With hybrid DFT (HSE06), we obtain for orthorhombic ordered Ta0.5Nb0.5W [No. 71] a volume of 16.7 Å³/atom. With optPBE-vdW, we obtain for orthorhombic W2VSi2Ge [No. 65] a volume of 14.8 Å³/atom. With r2SCAN+SOC, we obtain for Ru2Cu2Zn3Cd [Fmmm] a volume of 13.7 Å³/atom. With DFT (r2SCAN), we obtain for tetragonal HgAg2SiS4 [No. 121] a volume of 22.4 Å³/atom. With DFT-PBEsol, we obtain for monoclinic Ba2CN2BrCl [No. 8] a volume of 24.9 Å³/atom. Calculations on cubic Ca2PdAu intermetallic [No. 225] with DFT-PBEsol yield a volume of 21.8 Å³/atom. With HISS, we obtain for monoclinic ordered Cu2HgSi0.5Ge0.5S4 [No. 6] a volume of 19.6 Å³/atom. With r2SCAN+D4, we obtain for orthorhombic P2O [No. 62] a volume of 14.9 Å³/atom.